Crystal & Space group & System & Functional & Remark & Result \\
\hline
(110)-oriented tetragonal ScZr3Cu4 surface & No. 123 & 6.8 Å thick film & optB88-vdW & - & density of states within about 0.2 eV of the Fermi level 1.087 states/eV per atom \\
(11-20)-oriented trigonal Ti6Ta2Mo surface & No. 147 & 15.7 Å thick film & PBEsol & - & density of states within about 0.2 eV of the Fermi level 1.199 states/eV per atom \\
FeIrPt6 & I4/mmm & (100) surface, 9.6 Å film & LDA & - & density of states within about 0.2 eV of the Fermi level 1.158 states/eV per atom; spin polarisation near the Fermi level 12.19 %; largest spin moment on one atom 3.289 μB \\
(111)-oriented cubic MoZn3 surface & No. 221 & 11.0 Å thick film & r2SCAN & - & density of states within about 0.2 eV of the Fermi level 0.517 states/eV per atom \\
Ti2GaN & R3m & - & HISS & - & density of states within about 0.2 eV of the Fermi level 0.326 states/eV per atom; mean Fermi velocity 4.984 10⁵ m/s \\
(110)-oriented cubic MgPdAuZn surface & No. 216 & 8.8 Å thick film & r2SCAN & - & density of states within about 0.2 eV of the Fermi level 0.344 states/eV per atom \\
(100)-oriented tetragonal LaSb2 surface & No. 129 & 4.5 Å thick film & LDA & doubtful & density of states within about 0.2 eV of the Fermi level 0.465 states/eV per atom \\
(110)-oriented orthorhombic Cu3BiSe4 surface & No. 31 & 10.4 Å thick film & PBEsol & - & density of states within about 0.2 eV of the Fermi level 0.666 states/eV per atom \\
(100)-oriented orthorhombic YbMgGe surface & No. 62 & 10.8 Å thick film & r2SCAN & - & density of states within about 0.2 eV of the Fermi level 2.772 states/eV per atom \\
(100)-oriented tetragonal TiPdAu surface & No. 107 & 8.3 Å thick film & r2SCAN+SOC & - & density of states within about 0.2 eV of the Fermi level 0.955 states/eV per atom \\
CrMoAs2 & Pmc21 & - & r2SCAN+rVV10 & - & density of states within about 0.2 eV of the Fermi level 0.706 states/eV per atom \\
LaCoPdP2 & - & thin film exposing the (110) face, thickness ≈ 8 Å, indexed as {100} in the underlying tetragonal cell & r2SCAN & - & density of states within about 0.2 eV of the Fermi level 0.581 states/eV per atom \\
LaRhPF & P4/nmm & (100) surface, 9.7 Å film & r2SCAN & - & density of states within about 0.2 eV of the Fermi level 0.278 states/eV per atom \\
Ta2NbGa2 & P4/mbm & (100) surface, 10.3 Å film & BEEF-vdW & - & density of states within about 0.2 eV of the Fermi level 0.708 states/eV per atom \\
trigonal TiWP2 & No. 164 & - & optB86b-vdW & - & density of states within about 0.2 eV of the Fermi level 0.449 states/eV per atom; mean Fermi velocity 3.247 10⁵ m/s \\
(11-20)-oriented rhombohedral MgYPt4Al2 surface & No. 166 & 6.4 Å thick film & r2SCAN & - & density of states within about 0.2 eV of the Fermi level 0.522 states/eV per atom \\
monoclinic Sc3Te4 & No. 12 & - & LDA & - & density of states within about 0.2 eV of the Fermi level 0.529 states/eV per atom \\
CaY3 & - & (0001) film, about 11 Å thick ({0001} on the underlying hexagonal axes), with La for the outermost Ca & PBEsol & - & density of states within about 0.2 eV of the Fermi level 1.994 states/eV per atom \\
ScZr5N6 & C2/m & (010) surface, 14.5 Å film & r2SCAN & doubtful & density of states within about 0.2 eV of the Fermi level 0.337 states/eV per atom \\
(101)-oriented tetragonal V4Ru4Ir5 surface & No. 87 & 10.5 Å thick film & HSE06 & - & density of states within about 0.2 eV of the Fermi level 0.609 states/eV per atom \\
tetragonal CuInSn & No. 129 & - & r2SCAN+D3(BJ) & - & density of states within about 0.2 eV of the Fermi level 0.383 states/eV per atom \\
(001)-oriented monoclinic ordered In0.5Al0.5P0.5Sb0.5 surface & No. 11 & 9.7 Å thick film & TASK & - & density of states within about 0.2 eV of the Fermi level 0.345 states/eV per atom \\
Ta5Mo2 & R-3m & (0001) surface, 6.5 Å film & HSE06 & - & density of states within about 0.2 eV of the Fermi level 1.111 states/eV per atom \\
(110)-oriented monoclinic ordered Hf0.2Ti0.8C surface & No. 12 & 8.8 Å thick film & r2SCAN+SOC & - & density of states within about 0.2 eV of the Fermi level 0.189 states/eV per atom \\
(110)-oriented cubic Sr2PdAg surface & No. 225 & 7.9 Å thick film & HSE06 & - & density of states within about 0.2 eV of the Fermi level 0.345 states/eV per atom \\
BaPdSiGe2 & I4mm & (100) surface, 9.0 Å film & PBEsol & - & density of states within about 0.2 eV of the Fermi level 0.444 states/eV per atom \\
(11-20)-oriented trigonal Mg2ScPd2 surface & No. 164 & 9.0 Å thick film & r2SCAN+SOC & - & density of states within about 0.2 eV of the Fermi level 0.554 states/eV per atom \\
(10-11)-oriented rhombohedral V4Cr surface & No. 166 & 10.3 Å thick film & r2SCAN & - & density of states within about 0.2 eV of the Fermi level 1.195 states/eV per atom \\
(100)-oriented monoclinic BaMg3Ga2 surface & No. 12 & 7.7 Å thick film & r2SCAN & - & density of states within about 0.2 eV of the Fermi level 0.555 states/eV per atom \\
(001)-oriented orthorhombic Co5Ga6 surface & No. 71 & 12.0 Å thick film & SOGGA & - & density of states within about 0.2 eV of the Fermi level 0.550 states/eV per atom \\
(010)-oriented monoclinic CsRbO2Cl surface & No. 8 & 7.3 Å thick film & r2SCAN+D3(BJ) & doubtful: the cells may differ in a second way, such as a distortion that only some of them made, so their differences needn't come from the stated change & density of states within about 0.2 eV of the Fermi level 1.065 states/eV per atom \\
MoCr & - & (010) film, about 11 Å thick ({110} on the underlying cubic axes), with Ta for the outermost Cr & LDA & - & density of states within about 0.2 eV of the Fermi level 0.878 states/eV per atom \\